Calculated properties

| formula | space group | system | functional | remark | result |
|---|---|---|---|---|---|
| β-Si₃N₄ | P6₃/m, hexagonal | point defect Fe_Si, net spin 4 μB at charge 0 and 5 μB at charge -1 | HSE06 | the spin is unsure; may be a broken-symmetry spin state; such values missed their lab check | effective vibrational energy ħΩ of the charge 0 state along the 0/-1 configuration coordinate 62 meV; Franck–Condon relaxation energy in charge state -1 after a vertical transition from charge state 0 0.73 eV; S (q = -1, from the q = 0 geometry) 8.8; effective vibrational energy ħΩ of the charge -1 state along the 0/-1 configuration coordinate 72 meV; emission bandwidth at 0 K for electron capture by a center of charge 0 0.60 eV |
| monoclinic HfO₂ | - | point defect Vac_Hf, net spin 0 μB at charge -2 and 1 μB at charge -3, in a metastable form at charge -3 | r2SCAN | one charge is never the lowest (negative U); one vibration describes it poorly; such values missed their lab check | effective vibrational energy ħΩ of the charge -2 state along the -2/-3 configuration coordinate 64 meV; effective vibrational energy ħΩ of the charge -3 state along the -2/-3 configuration coordinate 31 meV |
| monoclinic ZrO2 | P21/c | Al on Zr's site, net spin 2 μB at charge +1 and 1 μB at charge 0 | DD-r2SCAN | the same atoms are lower as another defect; such values missed their lab check | effective vibrational energy ħΩ of the charge +1 state along the +1/0 configuration coordinate 36 meV; Franck–Condon relaxation energy in charge state 0 after a vertical transition from charge state +1 1.27 eV; S (q = 0, from the q = +1 geometry) 28; effective vibrational energy ħΩ of the charge 0 state along the +1/0 configuration coordinate 40 meV; emission bandwidth at 0 K for electron capture by a center of charge +1 0.57 eV |
| wurtzite GaN | P63mc | Sb on N's site, net spin 1 μB at charge +3 and 2 μB at charge +2 | r2SCAN | the spin is unsure; a lower electronic state was found; one charge would lose its carrier to a band; such values missed their lab check | effective vibrational energy ħΩ of the charge +3 state along the +3/+2 configuration coordinate 22 meV; Franck–Condon relaxation energy in charge state +2 after a vertical transition from charge state +3 1.81 eV; S (q = +2, from the q = +3 geometry) 64; effective vibrational energy ħΩ of the charge +2 state along the +3/+2 configuration coordinate 27 meV; emission bandwidth at 0 K for electron capture by a center of charge +3 0.41 eV |
| HfSiO4 | I41/amd | vacancy of Hf, net spin 0 μB at charge 0 and 1 μB at charge -1 | r2SCAN | one charge is never the lowest (negative U); one vibration describes it poorly; such values missed their lab check | effective vibrational energy ħΩ of the charge 0 state along the 0/-1 configuration coordinate 86 meV; S (q = -1, from the q = 0 geometry) 140; effective vibrational energy ħΩ of the charge -1 state along the 0/-1 configuration coordinate 28 meV |
| ZnGaInO₄ | P2/m, monoclinic | point defect Fᵢ, with its cations ordered, net spin 1 μB at charge 0 and 0 μB at charge -1 | r2SCAN | such values missed their lab check | effective vibrational energy ħΩ of the charge 0 state along the 0/-1 configuration coordinate 17 meV; Franck–Condon relaxation energy in charge state -1 after a vertical transition from charge state 0 1.53 eV; S (q = -1, from the q = 0 geometry) 55; effective vibrational energy ħΩ of the charge -1 state along the 0/-1 configuration coordinate 25 meV |
| monoclinic Ga₂O₃ | - | Vac_O-Hᵢ pair, on the O site with 3 Ga neighbours at a mean 1.91 Å, net spin 1 μB at charge +2 and 0 μB at charge +1, in a metastable form at charge +2 | DD-r2SCAN | one charge is never the lowest (negative U); the pair isn't bound at some charges; such values missed their lab check | effective vibrational energy ħΩ of the charge +2 state along the +2/+1 configuration coordinate 33 meV; Franck–Condon relaxation energy in charge state +1 after a vertical transition from charge state +2 1.52 eV; S (q = +1, from the q = +2 geometry) 36; effective vibrational energy ħΩ of the charge +1 state along the +2/+1 configuration coordinate 38 meV; emission bandwidth at 0 K for electron capture by a center of charge +2 0.63 eV |
| bixbyite In2O3 | Ia-3 | Be on In's site, on the In site with 6 O neighbours at a mean 2.19 Å, net spin 2 μB at charge +1 and 1 μB at charge 0 | r2SCAN | the same atoms are lower as another defect; such values missed their lab check | effective vibrational energy ħΩ of the charge +1 state along the +1/0 configuration coordinate 25 meV; Franck–Condon relaxation energy in charge state 0 after a vertical transition from charge state +1 0.65 eV; S (q = 0, from the q = +1 geometry) 17; effective vibrational energy ħΩ of the charge 0 state along the +1/0 configuration coordinate 32 meV; emission bandwidth at 0 K for electron capture by a center of charge +1 0.35 eV |
| α-quartz SiO2 | P3221 | P on O's site, net spin 1 μB at charge +4 and 0 μB at charge +3, in a metastable form at charge +4 | r2SCAN | it has rearranged away from the named sites; one charge is never the lowest (negative U); an unsure charge correction; one vibration describes it poorly; one charge would lose its carrier to a band; such values missed their lab check | effective vibrational energy ħΩ of the charge +4 state along the +4/+3 configuration coordinate 43 meV; S (q = +3, from the q = +4 geometry) 79; effective vibrational energy ħΩ of the charge +3 state along the +4/+3 configuration coordinate 33 meV; emission bandwidth at 0 K for electron capture by a center of charge +4 0.48 eV |
| ZrHfO₄ | Pc, monoclinic | point defect Mg_Hf, net spin 1 μB at charge +1 and 0 μB at charge 0, in a metastable form at charge 0 | HSE06 | the same atoms are lower as another defect; such values missed their lab check | effective vibrational energy ħΩ of the charge +1 state along the +1/0 configuration coordinate 34 meV; Franck–Condon relaxation energy in charge state 0 after a vertical transition from charge state +1 1.51 eV; S (q = 0, from the q = +1 geometry) 36; effective vibrational energy ħΩ of the charge 0 state along the +1/0 configuration coordinate 38 meV; emission bandwidth at 0 K for electron capture by a center of charge +1 0.61 eV |
| periclase (MgO) | - | point defect S_O, net spin 0 μB at charge +2 and 1 μB at charge +1 | r2SCAN | the spin is unsure; one charge would lose its carrier to a band; one vibration describes it poorly; such values missed their lab check | effective vibrational energy ħΩ of the charge +2 state along the +2/+1 configuration coordinate 58 meV; S (q = +1, from the q = +2 geometry) 85; effective vibrational energy ħΩ of the charge +1 state along the +2/+1 configuration coordinate 40 meV; emission bandwidth at 0 K for electron capture by a center of charge +2 0.90 eV |